Relaxed structures from a DFT study of interstitial Si near the interface of Si4O5N2 on Si(001)

They can include metastable forms and reference structures, such as a clean host or a free molecule. Learned potentials proposed many of the starting structures, and made any amorphous part.

A periodic cell (H6N22O54Si155), relaxed in HSE06:
237
Lattice="11.5491 0 0 0 11.5491 0 -0.5436 -0.5228 28.8671" pbc="T T T"
O 10.915 7.286 0.171
O 3.293 11.323 0.335
O 0.386 11.357 0.323
Si 10.295 11.42 0.519
Si 9.299 3.833 0.57
O 5.132 6.032 0.604
Si 4.933 11.249 0.627
Si 2.196 3.564 0.665
Si 4.561 7.542 0.671
Si 5.181 3.288 0.832
Si 9.472 7.449 1.005
Si 2.263 7.591 1.037
Si 1.838 11.356 1.132
Si 9.558 1.79 1.825
O 5.54 8.075 1.858
Si 5.456 5.243 2.042
Si 1.789 5.527 2.037
Si 9.548 9.58 1.969
Si 5.471 1.457 2.135
Si 1.835 1.832 2.241
Si 9.375 5.514 2.224
Si 5.52 9.667 2.294
Si 1.806 9.43 2.391
Si 7.57 1.723 3.257
Si 11.347 1.865 3.418
Si 7.379 5.611 3.406
Si 11.394 5.561 3.431
Si 7.606 9.658 3.388
Si 3.64 5.568 3.514
Si 11.327 9.461 3.525
Si 3.691 1.728 3.637
Si 3.678 9.575 3.747
Si 7.473 3.656 4.716
Si 7.483 7.615 4.695
Si 7.568 -0.058 4.813
Si 11.341 7.501 4.813
Si 11.349 11.457 4.787
Si 3.686 3.692 4.916
Si 11.361 3.709 4.862
Si 3.685 7.52 4.876
Si 3.628 11.456 5.059
Si 9.38 3.712 6.141
Si 9.386 7.539 6.127
Si 5.647 -0.113 6.22
Si 9.458 -0.093 6.189
Si 1.731 3.691 6.232
Si 5.632 3.682 6.208
Si 1.72 7.539 6.184
Si 5.629 7.564 6.178
Si 1.651 -0.104 6.255
Si 9.416 1.818 7.55
Si 5.634 5.635 7.543
Si 9.386 5.633 7.522
Si 1.689 9.481 7.528
Si 5.604 9.489 7.544
Si 9.419 9.486 7.495
Si 1.703 1.793 7.609
Si 5.611 1.782 7.586
Si 1.726 5.635 7.573
Si 3.666 1.772 8.909
Si 7.513 1.773 8.944
Si 11.322 1.82 8.924
Si 3.685 5.64 8.903
Si 7.511 5.644 8.946
Si 11.319 5.633 8.896
Si 3.633 9.505 8.855
Si 7.52 9.498 8.905
Si 11.329 9.497 8.882
Si 11.306 -0.119 10.246
Si 3.641 7.605 10.234
Si 11.323 7.584 10.229
Si 3.641 -0.152 10.258
Si 7.497 -0.153 10.315
Si -0.188 3.718 10.287
Si 3.675 3.692 10.257
Si 7.509 3.7 10.273
Si 7.506 7.596 10.282
Si 1.693 -0.097 11.575
Si 1.764 3.697 11.633
Si 5.587 3.7 11.629
Si 9.427 3.663 11.611
Si 1.697 7.557 11.579
Si 9.439 7.621 11.626
Si 5.552 7.669 11.61
Si 5.536 -0.158 11.659
Si 9.43 -0.15 11.671
Si 9.48 5.63 12.839
Si 5.528 5.707 12.854
Si 1.676 9.52 12.877
Si 1.725 1.774 13.025
Si 5.569 1.763 13.005
Si 9.435 1.768 13.032
Si 1.749 5.633 12.964
Si 5.592 9.527 13.127
Si 9.434 9.505 13.079
Si 7.514 5.77 14.037
Si -0.215 5.467 14.256
Si 3.692 5.74 14.327
Si 3.521 9.527 14.316
Si -0.196 1.726 14.413
Si 7.488 1.715 14.374
Si 3.667 1.829 14.394
Si -0.134 9.433 14.39
Si 7.542 9.616 14.533
Si 7.354 3.847 15.281
Si -0.075 7.384 15.549
Si 7.56 7.527 15.595
Si 3.627 3.825 15.722
Si -0.148 -0.209 15.786
Si -0.259 3.619 15.813
Si 3.772 -0.033 15.863
Si 7.645 -0.02 16.058
Si 3.833 7.443 16.05
Si 2.534 9.365 16.39
Si 9.087 3.858 16.759
Si 5.655 4.409 16.793
Si 9.525 7.07 16.781
Si 1.743 0.313 17.03
H 1.635 1.817 17.022
Si 5.874 6.732 16.997
Si 1.689 6.763 16.979
Si 1.717 4.303 17.06
Si 5.624 -0.047 17.346
N 9.332 5.419 17.432
Si 9.719 -0.044 17.471
O 8.322 2.754 17.783
O 6.048 3.918 18.342
O 1.406 7.632 18.348
O 5.429 10.116 18.25
N 9.785 7.628 18.417
O 9.502 10.223 18.444
O 10.273 1.104 18.537
N 5.682 1.331 18.454
O 6.356 6.926 18.545
Si 6.926 2.584 18.62
O 1.997 3.697 18.564
Si 9.736 6.009 18.968
Si 1.871 -0.059 19.352
Si 9.413 8.936 19.42
O 11.166 5.462 19.496
N 3.584 -0.123 19.608
O 3.453 8.635 19.617
Si 4.453 9.92 19.561
Si 1.85 8.326 19.735
Si 4.562 1.302 19.804
Si 7.191 7.057 19.924
Si 10.893 1.305 20.044
N 1.068 1.477 19.966
Si 1.941 3.027 20.044
N 7.833 8.667 20.028
N 1.217 9.965 20.026
O 7.43 2.306 20.122
N 8.529 5.924 20.152
N 3.502 2.504 20.578
O 10.409 9.013 20.749
O 7.579 -0.311 20.837
O 1.386 7.103 20.785
O 5.435 9.697 20.827
O 10.64 -0.032 20.901
O 10.164 2.467 20.913
Si 0.473 5.7 20.859
O 1.348 4.285 20.987
H 6.186 6.845 20.967
Si 7.036 9.735 21.085
Si 7.065 1.175 21.248
Si -0.061 10.174 21.167
N 5.386 1.149 21.353
Si 9.041 5.634 21.759
H 2.93 0.496 22.092
Si 3.897 1.596 22.08
N 10.768 5.859 22.061
O 8.652 4.14 22.231
Si 9.269 2.655 22.275
O 8.005 1.648 22.471
O 8.107 6.673 22.582
O 7.329 9.249 22.614
O 0.581 10.356 22.656
Si 7.233 7.799 23.33
O 5.645 7.419 23.379
O 3.96 2.037 23.648
O 10.182 2.43 23.578
Si 10.964 6.157 23.747
H 1.267 4.734 23.751
O 10.797 7.738 24.1
Si 1.02 10.877 24.155
N 0.861 5.455 24.332
O 3.234 8.073 24.349
O 2.517 -0.061 24.372
H 7.087 4.365 24.363
O 9.647 5.53 24.474
O 0.051 0.529 24.615
Si 4.715 7.503 24.701
Si 3.589 1.038 24.919
N 7.829 7.742 24.934
Si 10.498 1.65 24.951
N 0.887 9.474 25.123
N 7.117 4.946 25.187
Si 8.386 6.086 25.33
O 4.915 0.262 25.428
O 4.616 6.022 25.387
Si 10.915 8.75 25.365
Si 2.202 8.488 25.549
O 9.792 9.901 25.471
O 9.222 0.908 25.616
N 5.377 8.615 25.835
O 11.022 2.76 25.99
Si 1.35 5.542 25.981
Si 7.057 8.829 26.047
N 7.272 10.551 26.04
O 3.046 1.956 26.134
Si 5.744 5.142 26.183
O 1.814 7.068 26.229
Si 8.901 11.01 26.265
O 2.478 4.466 26.405
Si 5.926 -0.086 26.664
O 10.904 7.908 26.739
O 2.959 9.368 26.658
N 5.101 3.674 26.808
Si 3.407 3.288 27.021
N 0.001 5.245 27.018
N 8.877 6.165 26.951
Si 4.45 9.097 27.183
O 6.471 1.294 27.314
Si -0.4 3.604 27.354
O 6.305 6.028 27.434
Si 10.465 6.508 27.437
O 7.451 8.38 27.561
Si 6.069 2.747 27.941
N 5.09 10.536 27.889
O 9.215 11.016 27.858
Si 7.633 6.798 27.953
O 0.707 2.836 28.229
O 4.367 7.897 28.243
O 9.869 3.578 28.305
O 7.419 3.426 28.505
H 1.209 7.305 28.545
N 3.183 2.991 28.733

A periodic cell (H6N22O54Si155, charge +1, net moment 1 μB), relaxed in HSE06:
237
Lattice="11.5491 0 0 0 11.5491 0 -0.5436 -0.5228 28.8671" pbc="T T T"
O 10.915 7.279 0.164
O 3.298 11.318 0.333
O 0.39 11.352 0.318
Si 10.299 11.418 0.515
Si 9.3 3.828 0.578
O 5.154 6.028 0.611
Si 4.937 11.243 0.628
Si 2.198 3.559 0.662
Si 4.573 7.535 0.674
Si 5.187 3.287 0.835
Si 9.472 7.442 1.001
Si 2.273 7.584 1.036
Si 1.843 11.35 1.129
Si 9.562 1.785 1.829
O 5.549 8.074 1.859
Si 1.793 5.522 2.037
Si 9.55 9.576 1.967
Si 5.478 1.454 2.137
Si 5.466 5.238 2.052
Si 1.839 1.827 2.239
Si 9.375 5.512 2.23
Si 5.526 9.664 2.299
Si 1.812 9.424 2.389
Si 7.577 1.72 3.268
Si 11.354 1.861 3.42
Si 7.388 5.605 3.425
Si 11.398 5.559 3.433
Si 7.613 9.655 3.395
Si 3.644 5.564 3.517
Si 11.332 9.457 3.522
Si 3.695 1.725 3.637
Si 3.681 9.571 3.749
Si 7.49 3.649 4.737
Si 7.492 7.613 4.708
Si 7.576 -0.063 4.825
Si 11.348 7.499 4.817
Si 11.356 11.451 4.789
Si 3.693 3.688 4.919
Si 11.372 3.706 4.865
Si 3.69 7.518 4.88
Si 3.634 11.453 5.061
Si 9.399 7.537 6.139
Si 9.47 -0.099 6.198
Si 1.739 3.69 6.238
Si 5.637 3.679 6.216
Si 9.406 3.704 6.165
Si 1.727 7.54 6.189
Si 5.633 7.563 6.187
Si 5.65 11.434 6.229
Si 1.657 -0.107 6.259
Si 9.409 5.634 7.541
Si 1.7 9.482 7.537
Si 9.436 9.484 7.511
Si 1.712 1.79 7.615
Si 5.614 1.78 7.596
Si 9.445 1.802 7.575
Si 1.736 5.636 7.578
Si 5.638 5.632 7.551
Si 5.608 9.488 7.555
Si 3.666 1.773 8.923
Si 7.524 1.774 8.943
Si 3.688 5.644 8.914
Si 7.522 5.637 8.946
Si 11.345 5.641 8.923
Si 3.638 9.508 8.873
Si 7.529 9.498 8.91
Si 11.348 9.496 8.904
Si 11.355 1.794 8.963
Si -0.184 -0.148 10.309
Si 3.651 -0.149 10.278
Si 7.51 -0.146 10.312
Si -0.185 3.714 10.298
Si 3.663 3.698 10.267
Si 7.509 3.696 10.278
Si -0.183 7.596 10.268
Si 3.649 7.605 10.252
Si 7.518 7.587 10.276
Si 5.58 3.698 11.625
Si 9.427 3.663 11.617
Si 9.451 7.615 11.617
Si 5.57 7.672 11.606
Si 1.757 -0.144 11.678
Si 5.555 -0.144 11.657
Si 9.44 -0.129 11.669
Si 1.751 3.687 11.653
Si 1.736 7.572 11.652
Si 9.468 5.634 12.847
Si 5.515 5.706 12.841
Si 5.554 1.774 13.012
Si 9.436 1.782 13.049
Si 1.739 5.619 12.993
Si 9.425 9.51 13.041
Si 1.727 1.776 13.062
Si 1.802 9.483 13.055
Si 5.6 9.537 13.103
Si 7.495 5.781 14.024
Si -0.237 5.432 14.282
Si 3.685 5.683 14.324
Si -0.171 9.451 14.334
Si -0.203 1.703 14.446
Si 3.662 1.812 14.425
Si 7.475 1.755 14.371
Si 3.698 9.475 14.522
Si 7.545 9.661 14.495
Si 7.331 3.887 15.296
Si -0.11 7.415 15.519
Si 7.431 7.57 15.538
Si 3.628 3.8 15.737
Si -0.215 -0.261 15.821
Si 3.718 -0.092 15.817
Si -0.27 3.609 15.849
Si 3.771 7.491 15.88
Si 7.608 0.02 16.037
Si 9.382 7.073 16.643
Si 9.07 3.888 16.756
Si 5.621 4.442 16.806
Si 1.803 6.71 16.849
Si 1.72 0.163 17.018
H 1.705 1.664 17.033
Si 5.771 6.784 16.95
Si 1.726 4.289 17.059
Si 5.574 -0.021 17.295
N 9.325 5.492 17.407
Si 9.641 -0.027 17.479
Si -0.108 8.664 17.551
O 8.311 2.801 17.793
O 5.387 10.123 18.192
O 1.305 7.785 18.264
N 5.646 1.351 18.423
O 6.038 3.953 18.355
N 9.93 7.764 18.353
O 10.252 1.104 18.532
O 6.324 6.973 18.489
O 9.258 10.307 18.516
Si 6.902 2.6 18.605
O 1.977 3.661 18.556
Si 9.796 6.069 18.915
Si 1.856 -0.067 19.353
O -0.329 5.536 19.439
O 3.441 8.644 19.475
Si 9.318 9.009 19.468
Si 4.446 9.941 19.516
N 3.569 -0.118 19.598
Si 4.548 1.312 19.794
Si 1.876 8.353 19.764
Si 7.144 7.026 19.883
Si 10.88 1.303 20.031
N 1.058 1.456 19.956
Si 1.933 3.004 20.037
N 7.77 8.637 20.035
O 7.418 2.283 20.094
N 8.586 6.006 20.082
N 1.222 9.945 20.08
N 3.488 2.499 20.58
O 1.444 7.075 20.711
O 10.372 9.033 20.742
O 7.548 -0.331 20.847
Si 0.49 5.689 20.844
O 5.388 9.675 20.797
O 10.626 -0.036 20.885
O 10.173 2.472 20.902
H 6.158 6.712 20.915
O 1.329 4.269 20.968
Si 6.981 9.726 21.095
Si 7.054 1.172 21.237
Si -0.083 10.182 21.199
N 5.376 1.145 21.335
Si 9.057 5.675 21.715
N 10.786 5.89 22.027
H 2.927 0.481 22.084
Si 3.891 1.584 22.081
O 8.662 4.171 22.143
Si 9.264 2.678 22.255
O 7.999 1.671 22.445
O 8.097 6.703 22.512
O 7.282 9.245 22.613
O 0.551 10.36 22.675
Si 7.216 7.787 23.324
O 5.634 7.395 23.366
O 3.961 2.027 23.643
O 10.157 2.462 23.572
Si 10.968 6.162 23.734
H 1.171 4.636 23.79
O 10.816 7.74 24.091
Si 1.009 10.892 24.177
N 0.857 5.442 24.313
O 3.233 8.076 24.338
O 2.508 -0.054 24.369
H 7.08 4.349 24.355
O 9.625 5.537 24.414
O 0.04 0.555 24.598
Si 4.71 7.493 24.698
Si 3.589 1.036 24.924
Si 10.476 1.666 24.945
N 7.829 7.732 24.914
N 0.885 9.484 25.13
N 7.112 4.942 25.17
Si 8.384 6.075 25.317
O 4.912 0.253 25.424
O 4.61 6.013 25.381
Si 10.915 8.751 25.367
Si 2.203 8.49 25.543
O 9.791 9.901 25.457
O 9.208 0.906 25.597
N 5.379 8.604 25.826
O 10.999 2.771 25.987
Si 1.348 5.535 25.972
Si 7.059 8.822 26.036
N 7.271 10.544 26.032
O 3.045 1.956 26.131
Si 5.741 5.133 26.177
O 1.801 7.066 26.2
Si 8.898 11.008 26.26
O 2.479 4.462 26.393
Si 5.925 -0.094 26.663
O 10.899 7.905 26.733
O 2.964 9.357 26.656
N 5.103 3.668 26.805
N 8.884 6.152 26.932
Si 3.408 3.288 27.022
N 0.004 5.241 27.01
Si 4.456 9.085 27.184
O 6.469 1.287 27.308
Si -0.399 3.603 27.36
O 6.311 6.022 27.419
Si 10.468 6.502 27.432
O 7.466 8.368 27.544
O 9.223 11.018 27.849
Si 6.074 2.741 27.941
Si 7.642 6.787 27.942
N 5.094 10.525 27.887
O 0.719 2.831 28.215
O 4.376 7.883 28.239
O 9.883 3.584 28.325
O 7.431 3.417 28.495
H 1.215 7.292 28.544
N 3.188 2.992 28.733

A periodic cell (H12N44O108Si309, charge +2), relaxed in HSE06:
473
Lattice="11.5491 11.5491 0 -11.5491 11.5491 0 -0.5436 -0.5228 28.8671" pbc="T T T"
O -0.635 7.277 0.167
O -0.632 18.834 0.166
O -8.248 11.317 0.345
O 3.301 11.319 0.348
O -11.158 11.354 0.329
O 0.39 11.352 0.331
Si -1.25 11.417 0.525
Si 10.3 11.42 0.52
Si -2.249 3.828 0.577
O 5.15 6.029 0.618
Si -6.608 11.244 0.633
Si 4.941 11.248 0.638
Si -2.248 15.38 0.58
O 5.155 17.578 0.615
Si 2.197 3.56 0.666
Si -6.974 7.536 0.677
Si 4.575 7.538 0.682
Si 2.196 15.114 0.667
Si -6.364 14.836 0.836
Si 5.183 14.839 0.837
Si -2.076 7.443 1.004
Si 2.275 7.585 1.044
Si -2.073 18.996 1.004
Si 2.275 19.133 1.041
Si -9.704 11.35 1.138
Si 1.844 11.352 1.141
Si -1.985 13.336 1.833
Si 9.564 13.335 1.832
O -5.993 8.074 1.86
O 5.554 8.074 1.867
Si 1.796 5.522 2.043
Si -1.996 9.574 1.974
Si 9.555 9.577 1.973
Si 1.795 17.073 2.044
Si -6.066 13.005 2.14
Si 5.482 13.009 2.143
Si -6.082 16.785 2.055
Si 5.468 16.787 2.055
Si -2.169 5.512 2.231
Si -9.707 13.377 2.245
Si 1.842 13.38 2.245
Si -2.171 17.065 2.232
Si -6.017 9.664 2.301
Si 5.534 9.665 2.304
Si 1.816 9.424 2.398
Si 1.816 20.972 2.396
Si -3.969 13.27 3.27
Si 7.581 13.27 3.271
Si -0.191 1.86 3.423
Si -4.156 5.602 3.425
Si -0.148 5.558 3.436
Si -3.934 9.652 3.399
Si 7.618 9.653 3.399
Si -0.192 13.411 3.424
Si -0.15 17.109 3.437
Si -4.157 17.153 3.426
Si 3.647 5.561 3.521
Si -0.213 9.454 3.528
Si 3.648 17.112 3.521
Si -0.212 21.005 3.527
Si -7.848 13.273 3.641
Si 3.699 13.275 3.641
Si -7.862 9.568 3.752
Si 3.688 9.57 3.754
Si -4.052 7.61 4.71
Si 7.498 7.611 4.711
Si -4.054 15.198 4.741
Si 7.497 15.198 4.741
Si -0.195 7.497 4.82
Si -3.97 11.486 4.825
Si -0.188 11.45 4.791
Si 7.582 11.485 4.826
Si 11.362 11.45 4.792
Si -0.196 19.048 4.821
Si -0.172 3.704 4.868
Si 3.697 7.516 4.882
Si -7.851 15.235 4.924
Si 3.7 15.236 4.924
Si -0.173 15.255 4.868
Si 3.696 19.065 4.883
Si -7.91 11.45 5.062
Si 3.642 11.453 5.063
Si -2.144 7.533 6.138
Si -2.145 19.084 6.141
Si -2.137 3.7 6.167
Si 1.745 3.685 6.241
Si 1.734 7.537 6.19
Si -5.91 7.559 6.188
Si 5.639 7.559 6.188
Si -5.894 11.431 6.228
Si -2.075 11.448 6.195
Si 5.659 11.431 6.229
Si 9.475 11.446 6.198
Si -5.907 15.225 6.219
Si 1.746 15.237 6.24
Si 5.645 15.225 6.219
Si -2.138 15.253 6.166
Si 1.733 19.086 6.191
Si -9.884 11.439 6.26
Si 1.665 11.44 6.258
Si -2.132 5.631 7.54
Si -2.107 9.481 7.507
Si 1.71 9.479 7.535
Si 9.442 9.482 7.512
Si -2.133 17.182 7.542
Si 1.707 21.027 7.537
Si 1.72 1.785 7.617
Si -5.904 5.629 7.553
Si 1.745 5.632 7.578
Si -5.934 9.485 7.554
Si 5.617 9.485 7.554
Si -5.931 13.323 7.597
Si -2.1 13.348 7.572
Si 1.722 13.336 7.613
Si 5.63 13.324 7.597
Si 9.452 13.346 7.576
Si -5.903 17.179 7.553
Si 1.743 17.182 7.58
Si -4.017 5.633 8.945
Si -0.196 5.636 8.919
Si 3.696 5.638 8.913
Si -7.903 9.502 8.869
Si -4.011 9.494 8.906
Si -0.193 9.494 8.896
Si 3.648 9.504 8.869
Si 7.537 9.495 8.911
Si -7.877 13.312 8.927
Si -4.02 13.319 8.94
Si 3.681 13.313 8.915
Si -4.019 17.186 8.947
Si -0.198 17.188 8.923
Si 3.697 17.188 8.914
Si -0.194 21.04 8.903
Si -0.188 1.784 8.961
Si -0.189 13.34 8.953
Si 7.538 13.316 8.95
Si -7.893 7.603 10.25
Si 3.661 7.601 10.247
Si -0.178 -0.156 10.311
Si -4.025 3.693 10.281
Si -0.176 3.706 10.291
Si 3.677 3.691 10.266
Si -4.024 7.584 10.272
Si -0.174 7.594 10.259
Si 7.529 7.587 10.279
Si -7.896 11.388 10.282
Si -4.032 11.398 10.307
Si -0.176 11.398 10.299
Si 3.667 11.394 10.274
Si 7.524 11.394 10.321
Si -4.033 15.24 10.273
Si 3.682 15.233 10.257
Si -0.178 15.255 10.29
Si -0.177 19.143 10.269
Si -2.104 3.653 11.62
Si 1.759 3.669 11.643
Si -2.087 7.615 11.609
Si 1.743 7.569 11.639
Si -5.969 7.668 11.601
Si 5.579 7.669 11.605
Si -5.957 15.243 11.626
Si -2.116 15.205 11.607
Si 1.768 15.218 11.628
Si 5.595 15.238 11.623
Si 1.744 19.115 11.647
Si -2.089 19.164 11.623
Si -9.791 11.383 11.684
Si -5.986 11.397 11.652
Si -2.099 11.419 11.659
Si 1.767 11.405 11.662
Si 5.566 11.4 11.662
Si 9.454 11.397 11.68
Si -2.066 5.634 12.841
Si -6.027 5.701 12.832
Si 5.539 5.706 12.842
Si -2.069 17.172 12.833
Si -2.11 1.767 13.05
Si 1.755 5.609 12.969
Si -2.119 9.511 13.032
Si 1.819 9.484 13.037
Si -5.986 13.314 13.005
Si -2.108 13.324 13.043
Si 1.739 13.316 13.049
Si 5.564 13.319 13.018
Si 1.75 17.145 12.955
Si 1.742 1.762 13.059
Si -9.752 9.465 13.073
Si -5.943 9.532 13.101
Si 5.621 9.531 13.106
Si 9.446 9.498 13.072
Si -4.043 5.768 14.015
Si -4.034 17.336 14.031
Si -0.217 16.992 14.24
Si -0.218 5.399 14.267
Si 3.694 5.674 14.311
Si -0.152 9.481 14.311
Si 3.689 17.226 14.301
Si -0.192 1.692 14.433
Si -7.874 13.349 14.423
Si -4.071 13.291 14.364
Si -0.192 13.262 14.428
Si 7.485 13.286 14.381
Si 3.664 13.372 14.424
Si -0.154 20.965 14.392
Si -7.842 9.462 14.519
Si 3.707 9.487 14.51
Si 7.556 9.634 14.513
Si -3.991 9.662 14.492
Si -4.222 3.874 15.29
Si -4.217 15.422 15.274
Si -0.102 7.422 15.469
Si -4.086 7.567 15.529
Si -0.13 18.91 15.524
Si 7.538 7.552 15.581
Si 3.635 3.793 15.731
Si 3.592 15.361 15.735
Si -0.284 3.584 15.848
Si -11.741 11.303 15.809
Si -0.206 11.309 15.808
Si -7.824 11.446 15.813
Si 3.725 11.466 15.81
Si -0.271 15.168 15.821
Si -7.827 7.475 15.861
Si 3.784 7.498 15.857
Si -3.949 11.561 16.044
Si 7.622 11.547 16.052
Si -2.14 7.038 16.673
Si -2.484 15.412 16.742
Si -2.493 3.869 16.762
Si -5.916 15.99 16.797
Si 5.602 15.986 16.789
Si -2.063 18.624 16.777
Si 1.785 6.74 16.864
Si -5.79 6.784 16.934
Si 1.679 18.419 16.921
Si 1.712 4.251 17.047
Si 5.811 6.787 16.956
Si -9.811 11.732 17.018
Si 1.73 11.726 17.011
H -9.831 13.235 17.009
H 1.707 13.225 17.032
Si 1.69 15.918 17.059
Si -5.986 11.508 17.31
Si 5.577 11.528 17.296
N -2.219 5.471 17.424
N -2.264 16.973 17.418
Si -1.912 11.535 17.468
Si 9.675 11.502 17.475
Si -0.108 8.641 17.575
O -3.25 2.795 17.798
O -3.256 14.292 17.75
O -6.186 10.11 18.207
O 5.367 10.122 18.183
O 1.371 19.377 18.223
O 1.296 7.779 18.283
O -5.507 15.488 18.338
O 6.029 15.505 18.337
N -1.598 7.746 18.364
N -5.91 12.89 18.421
N 5.637 12.9 18.424
N -1.791 19.18 18.411
O -1.309 1.112 18.527
O -5.207 6.96 18.468
O 6.294 6.974 18.51
O 9.461 10.228 18.452
O -2.202 10.269 18.483
O -1.307 12.655 18.531
O 1.975 15.245 18.538
O 1.978 3.704 18.564
Si -4.649 14.133 18.593
Si 6.885 14.152 18.609
Si -1.751 6.046 18.939
Si -1.854 17.556 18.954
Si 1.851 11.502 19.349
O -0.321 5.528 19.449
Si -9.707 11.483 19.354
Si -2.165 20.484 19.42
O -8.138 8.658 19.54
O 3.435 8.65 19.486
Si -2.23 9.004 19.479
Si -7.135 9.933 19.539
Si 4.45 9.948 19.524
O -0.425 16.995 19.466
N -7.992 11.439 19.6
N 3.56 11.434 19.603
Si 1.804 19.91 19.679
Si 1.877 8.366 19.792
Si -7.008 12.857 19.791
Si 4.535 12.87 19.795
N 1.045 1.474 19.942
Si -4.412 7.027 19.873
N 1.049 13.025 19.942
Si -4.404 18.611 19.897
Si -0.682 1.304 20.033
Si 1.93 3.007 20.04
N -3.784 8.641 20.016
N 7.8 8.668 20.019
N -10.359 9.98 20.042
Si -0.676 12.867 20.031
Si 1.922 14.591 20.024
N -2.967 6.008 20.091
N 1.202 9.951 20.066
O -4.132 13.831 20.085
O 7.391 13.859 20.103
N -3.064 17.475 20.133
N -8.062 14.053 20.575
N 3.476 14.063 20.568
O 1.439 7.081 20.721
O 1.357 18.644 20.673
O -1.169 20.57 20.747
O -1.181 9.034 20.751
O -6.162 9.683 20.806
O 5.406 9.691 20.79
O -4 11.217 20.815
O 7.544 11.243 20.836
Si 0.438 17.252 20.822
O -1.394 2.481 20.896
Si 0.491 5.686 20.861
H -5.401 6.721 20.904
H 6.136 6.839 20.934
O -0.927 11.519 20.879
O 10.612 11.526 20.899
O -1.393 14.022 20.909
O 1.333 4.272 20.979
O 1.319 15.84 20.96
Si -4.573 9.732 21.085
Si 7.011 9.735 21.081
Si -0.09 10.193 21.204
Si -4.497 12.719 21.226
Si 7.038 12.734 21.241
Si -0.093 21.73 21.178
N -6.175 12.694 21.331
N 5.359 12.705 21.338
Si -2.498 5.677 21.729
Si -2.536 17.195 21.743
N -0.767 5.895 22.033
N -0.801 17.426 22.035
H -8.628 12.04 22.083
H 2.897 12.062 22.082
Si -7.659 13.137 22.079
Si 3.874 13.155 22.078
O -2.893 4.175 22.152
O -2.912 15.694 22.21
Si -2.293 2.679 22.257
Si -2.293 14.211 22.273
O -3.55 13.19 22.441
O 7.983 13.233 22.45
O -3.459 6.711 22.512
O -4.253 9.251 22.6
O 7.291 9.255 22.607
O -3.472 18.235 22.556
O -10.996 10.364 22.66
O 0.555 10.368 22.675
Si -4.334 7.8 23.325
Si 7.211 7.803 23.329
O -5.916 7.413 23.367
O 5.625 7.42 23.377
O -1.398 2.464 23.572
O -7.585 13.577 23.642
O 3.953 13.587 23.643
O -1.389 13.98 23.577
Si -0.583 6.165 23.743
H 1.226 16.258 23.749
Si -0.596 17.715 23.73
H 1.149 4.623 23.805
O -0.735 7.743 24.096
O -0.752 19.295 24.09
Si -10.544 10.889 24.157
Si 1.013 10.894 24.184
N 0.855 5.443 24.317
O -8.319 8.081 24.341
O 3.228 8.084 24.348
N 0.848 17.004 24.314
H -4.47 4.349 24.362
O -1.93 5.542 24.415
O -9.045 11.498 24.364
O 2.513 11.496 24.37
H -4.475 15.918 24.36
O -1.921 17.09 24.444
O 0.037 0.553 24.589
O 0.044 12.096 24.621
Si -6.843 7.501 24.698
Si 4.707 7.506 24.708
Si -1.07 1.665 24.942
N -3.723 7.739 24.917
Si -7.964 12.584 24.921
Si 3.588 12.593 24.925
N -3.729 19.297 24.926
Si -1.069 13.21 24.959
N 0.884 9.484 25.133
N 0.881 21.035 25.122
N -4.439 4.946 25.174
N -4.441 16.502 25.182
Si -3.17 6.081 25.32
Si -3.17 17.639 25.323
O -6.938 6.019 25.377
O 4.607 6.026 25.394
Si -0.635 8.754 25.373
O -6.642 11.801 25.426
O 4.912 11.814 25.429
Si -0.639 20.305 25.361
Si -9.353 8.495 25.543
O -1.762 9.901 25.466
O 9.788 9.909 25.463
Si 2.2 8.492 25.554
O -2.338 12.455 25.618
O 9.21 12.462 25.605
N -6.173 8.608 25.831
N 5.372 8.618 25.838
O -0.539 2.77 25.982
Si 1.346 5.535 25.977
Si -4.495 8.826 26.042
Si 7.053 8.832 26.047
N -4.281 10.547 26.037
N 7.269 10.554 26.042
O -0.549 14.321 25.993
Si 1.343 17.092 25.968
O -8.503 13.507 26.131
O 3.041 13.511 26.133
Si -5.812 5.139 26.178
O 1.796 7.066 26.206
Si -5.81 16.693 26.186
O 1.804 18.62 26.208
Si -2.653 11.007 26.271
Si 8.899 11.015 26.265
O 2.476 4.462 26.397
O 2.474 16.018 26.394
O -0.65 7.905 26.738
O -8.59 9.364 26.657
O 2.955 9.359 26.672
Si -5.628 11.458 26.665
Si 5.923 11.465 26.669
O -0.65 19.462 26.733
N -6.449 15.224 26.81
N 5.098 15.224 26.808
N -2.668 6.157 26.935
N -2.672 17.716 26.941
N 0 5.24 27.013
Si -8.141 14.837 27.023
Si 3.402 14.843 27.023
N -0.001 16.798 27.01
Si -7.1 9.09 27.185
Si 4.451 9.095 27.194
O -5.084 12.84 27.309
O 6.469 12.846 27.314
Si -0.401 3.6 27.357
O -5.242 6.029 27.42
Si -1.083 6.502 27.435
Si -0.402 15.161 27.361
O -5.243 17.578 27.434
Si -1.085 18.06 27.431
O -4.085 8.372 27.549
O 7.454 8.38 27.558
Si -3.91 6.79 27.945
N -6.458 10.528 27.891
N 5.089 10.537 27.894
O -2.329 11.009 27.861
O 9.225 11.023 27.855
Si -5.477 14.294 27.943
Si 6.069 14.298 27.945
Si -3.913 18.347 27.951
O 0.712 2.832 28.224
O -7.179 7.889 28.243
O 0.713 14.39 28.223
O -1.676 3.575 28.312
O 4.373 7.894 28.252
O -1.671 15.14 28.324
O -4.127 3.427 28.509
O -4.122 14.966 28.505
H 1.217 18.841 28.549
H 1.215 7.293 28.552
N -8.363 14.54 28.736
N 3.184 14.545 28.736
